Simulation summary

## BiK3As6Se12 (P-3, no. 147), +2% strain along the [1-100] axis, no transverse cell relaxation
DFT-PBEsol results
ΔE vs. the undeformed cell: 1.019 meV/atom
stress along the uniaxial loading direction (positive for tension): 0.722 GPa

## PbInZn4Hf6 (I4/mmm, no. 139), biaxially strained by +1% in the (001) plane
HSEsol results
density of states N(E) averaged over approximately EF ± 0.4 eV: 0.544 states/eV per atom

## PdRbCsH4 (I-4m2, no. 119)
RPA@r2SCAN results
formation energy: -0.29 eV per atom

## Al4CuNiCo2 (Pmm2, no. 25)
EAM (force field) results
remark: without LO-TO splitting
highest Γ-point phonon frequency: 338 cm-1

## Sc2SbPO6 (R3m)
B3LYP results
theoretical E_gap: 4.90 eV

## Y6As5S (C2/m, no. 12)
SevenNet-0 (machine-learned potential) results
remark: without LO-TO splitting
highest Γ-point phonon frequency: 193 cm-1

## Hg2SrBaSb2 (P-3m1, no. 164), at 2 GPa
SOGGA results
theoretical E_gap: 0.00 eV

## Pd7Pt3Fe2 (C2/m, no. 12), in the unit cell of Fe2Pt3Ni7
SevenNet-l3i5 (machine-learned potential) results
polycrystalline shear modulus in the Voigt-Reuss-Hill approximation: 136.0 GPa
isotropic Young's modulus in the Voigt–Reuss–Hill (VRH) scheme: 379.2 GPa
Poisson's ratio (Voigt–Reuss–Hill average): 0.394
vL (polycrystal): 6.912 km s⁻¹
speed of sound (shear waves, polycrystal): 2.889 km s⁻¹
Debye temperature from elastic wave velocities: 422.1 K

## AgCuC4N6 (Amm2, no. 38)
DFT-PBEsol results
theoretical E_gap: 2.24 eV

## NiPtF2 (R-3m, no. 166), biaxially strained by +1.2% in the (0001) plane
PBEsol+DMFT results
maximum dynamically screened moment of a d shell in the paramagnetic state: 1.926 μB
maximum short-time (τ = 0) d-shell moment: 1.945 μB

## Cu2Fe3Ho (P6/mmm, no. 191)
PBEsol+U results
total magnetic moment per atom: 1.62 Bohr magnetons per atom

## Ti3NbMn4 (Fmmm)
DFT-PBEsol results
V/N: 13.0 Å3/atom

## RuAu3F7 (Imm2, no. 44)
DFT-PBEsol results
total magnetic moment per atom: 0.22 Bohr magnetons per atom

## Hf3ScC2Se2 (P3m1, no. 156)
DFT (r2SCAN) results
density of states N(E) averaged over approximately EF ± 0.2 eV: 0.302 states/eV per atom

## Zr2Ba2O5 (P4/mmm, no. 123)
SCAN results
V/N: 16.2 Å3/atom

## Sr2Ca2SiGe (P-4m2, no. 115)
vdW-DF-C09 results
frequency of the lowest Γ-point optical mode (negative values denote imaginary frequencies): 37.88 cm-1

## AcLi3Sb2 (P-3m1, no. 164)
MS0 results
V/N: 24.0 Å3/atom

## Au3CuIn2 (P3m1)
v2-sregTM results
density of states N(E) averaged over approximately EF ± 0.2 eV: 0.327 states/eV per atom

## In2Cu2NiRhZr2 (P-4m2, no. 115)
DFT (r2SCAN) results
ρ_calc: 8.926 g/cm3
average nearest-neighbour interatomic distance: 2.753 Å
lattice parameter a: 4.512 Å
unit-cell edge length c: 6.405 Å
⟨d⟩ from the Rh site to its 8 NNs: 2.786 Å

## InAuNb (P63/mmc, no. 194)
PET-MAD-S 1.6 (machine-learned potential) results
C44: 49.90 GPa
Poisson's ratio (Voigt–Reuss–Hill average): 0.346
vL (polycrystal): 4.350 km s⁻¹
speed of sound (shear waves, polycrystal): 2.111 km s⁻¹
Debye temperature from elastic wave velocities: 265.8 K

## HfY5N6 (C2/m, no. 12), at 15 GPa
MACE-MPA-0 (machine-learned potential) results
V/N: 13.2 Å3/atom

## C2H3P (Cmc21)
r2SCAN+rVV10 results
V/N: 12.9 Å3/atom

## Mn6CrTi5 (Immm, no. 71)
DFT (r2SCAN) results
lattice parameter a: 4.153 Å
b lattice parameter: 5.870 Å
unit-cell edge length c: 12.41 Å
ρ_calc: 6.818 g/cm3
average nearest-neighbour interatomic distance: 2.494 Å
shortest center-to-vertex distance in the Ti coordination polyhedron: 2.495 Å

## BiIn2Au2 (P-3m1, no. 164), in the unit cell of Au2In2Sb
DFT (r2SCAN) results
average nearest-neighbour interatomic distance: 2.796 Å
⟨d⟩ from the Bi site to its 6 NNs: 3.030 Å